First-principles data

Compound	Space group	System	Method	Remark	Result
Ga6P3As2Sb	Cm, monoclinic	-	BLYP+D3	-	volume 23.8 Å³/atom
AgCu2In intermetallic	F-43m, cubic	-	DFT (PBE)	-	formation energy 0.07 eV/atom
VNb2GeSi5	I4mm	-	DFT (PBE)	-	formation energy -0.38 eV/atom
tin zinc sulfide (SnZnS2)	Cm, monoclinic	-	PBE+D3(BJ)	-	lowest optical phonon at the zone centre (negative if imaginary) 71.46 cm⁻¹; mean electronic relative permittivity 10.46; long-wavelength refractive index (mean over directions) 3.235
NaCl-type HfC	-	uniaxial strain ε = +2% along [001]	DFT (PBE)	-	density of states within about 0.2 eV of the Fermi level 0.143 states/eV per atom; energy relative to the unstrained cell 6.911 meV/atom; uniaxial stress, positive in tension 8.572 GPa
scandium aluminum nitride (Sc3AlN4)	C2/m, monoclinic	-	DFT-LDA	doubtful: the gap is so narrow that the bands may be crossed or inverted	calculated band gap 0.11 eV
InScN2	C2/m	-	PET-MAD-S 1.6+D3(BJ) (machine-learned potential)	-	shear modulus (Hill average) 123.3 GPa; Young's modulus (Hill average) 306.7 GPa
HfTiSe2Te2	P3m1, trigonal	(0001) plane strained biaxially by -1%	rev-vdW-DF2	-	volume 26.2 Å³/atom